First-principles data

compound; space group; system; theory; result
Sn4GeS3Te2; Cm, No. 8; +1.5% uniaxial strain along [010]; PBEsol; "strain-induced change in total energy 1.074 meV per atom; axial stress under uniaxial loading (tensile positive) 0.903 GPa"
ordered Ge0.3125Si0.6875; Pm, No. 6; -1% biaxial strain in the (001) plane; GFN1-xTB (tight binding); "strain-induced change in total energy 2.464 meV per atom; mean biaxial stress (tension positive) -1.769 GPa"
V2WMoTe8; P-6m2, No. 187; -; HSE06; largest atomic spin magnetic moment 1.444 μ_B
Ga2TeS; Fmmm; at 4 GPa; PBEsol; "cell length a 6.334 Å; cell parameter along the b axis 10.25 Å; cell length c 10.45 Å; calculated density 5.854 g/cc; nearest-neighbor distance averaged over all atoms 2.588 Å"